According to GGA-PBE, Cd<sub>3</sub>Mg<sub>3</sub>S<sub>4</sub>Se<sub>2</sub> [P3m1] has a hole effective mass (harmonic mean over directions) of 0.562 m_0.